DFT results

Ag5Pd3 (P2/m), on the lattice of Ag5Cu3 | r²SCAN+rVV10 | density of states N(E) averaged over approximately E_F ± 0.2 eV 0.324 states/eV per atom
LaAgPb₂Al (I4̄m2, No. 119) | WC | density of states N(E) averaged over approximately E_F ± 0.2 eV 0.396 states/eV per atom
Mg₂TiNbIr₂Zn₂ (P4̄m2, No. 115) | r²SCAN+SOC | density of states N(E) averaged over approximately E_F ± 0.2 eV 0.593 states/eV per atom
Ti₃MoSe₆ (R3̄, No. 148), with the lattice vectors of Zr₃MoSe₆ | r²SCAN | density of states N(E) averaged over approximately E_F ± 0.2 eV 0.440 states/eV per atom | spin polarization near the Fermi level 69.49 % | largest on-site spin moment 1.856 Bohr magnetons
Fe₄CoNi₂ (Fmm2, No. 42), under biaxial strain of +3% in the (001) plane, other dimensions fixed | HSE | density of states N(E) averaged over approximately E_F ± 0.2 eV 0.349 states/eV per atom | spin polarization near the Fermi level -33.40 % | largest on-site spin moment 3.103 Bohr magnetons
NiCd₆ (R3̄m, No. 166), with the lattice vectors of NiAg₆ | DFT-LDA | density of states N(E) averaged over approximately E_F ± 0.2 eV 0.223 states/eV per atom
ordered Pd₄Se₀.₅S₀.₅ (P4̄, No. 81), uniaxially strained by -1.6% along [100] | BEEF-vdW | density of states N(E) averaged over approximately E_F ± 0.2 eV 0.499 states/eV per atom
Nb₄SiC₂P (P6̄m2, No. 187) | DFT-LDA | density of states N(E) averaged over approximately E_F ± 0.2 eV 0.342 states/eV per atom
HfZrPtTe₆ (P3m1, No. 156) | r²SCAN-L | density of states N(E) averaged over approximately E_F ± 0.2 eV 0.232 states/eV per atom
MnFe₃Pd (I4mm, No. 107) | TASK | density of states N(E) averaged over approximately E_F ± 0.2 eV 0.466 states/eV per atom | spin polarization near the Fermi level -49.93 % | largest on-site spin moment 3.764 Bohr magnetons
LuZrBi (P4/nmm, No. 129) | optB86b-vdW+U+SOC | density of states N(E) averaged over approximately E_F ± 0.2 eV 0.830 states/eV per atom
Hf₃Ga₂ (P4/mbm, No. 127), under biaxial strain of +3% in the (001) plane, other dimensions fixed | r²SCAN | density of states N(E) averaged over approximately E_F ± 0.2 eV 1.019 states/eV per atom | strain energy 28.98 meV/atom | half-trace of the in-plane stress tensor (compression negative) 7.420 GPa
CoTi₂S₄ (C2/m, No. 12), under an applied pressure of 2 GPa | optB88-vdW | density of states N(E) averaged over approximately E_F ± 0.2 eV 0.565 states/eV per atom
UReB₃ (P6₃/mmc, No. 194), +1.2% biaxial strain parallel to (0001) | r²SCAN | density of states N(E) averaged over approximately E_F ± 0.2 eV 0.712 states/eV per atom | strain energy 6.585 meV/atom | half-trace of the in-plane stress tensor (compression negative) 7.329 GPa
Ca₂Ni₃CuGaSi (P3m1, No. 156) | GGA-PBEsol | density of states N(E) averaged over approximately E_F ± 0.2 eV 0.513 states/eV per atom | Voigt–Reuss–Hill shear modulus 40.13 GPa | VRH Young's modulus 102.5 GPa | elastic constant C11 199.1 GPa | elastic constant C12 70.83 GPa | elastic constant C13 24.36 GPa
AuPd₄In (Cmmm, No. 65) | AM05 | density of states N(E) averaged over approximately E_F ± 0.2 eV 0.448 states/eV per atom